First-principles data

Q: What does SOGGA11 give for S_N in YTaN2 (R-3m, no. 166) (substitution level 1/14)?
A: The substitution energy is 1.97 eV.

Task: estimate the DFT (r2SCAN) result for Sb_Bi in Pt2BiTe3 (P-3m1, no. 164) (substitution level 1/6).
Answer: substitution energy -0.08 eV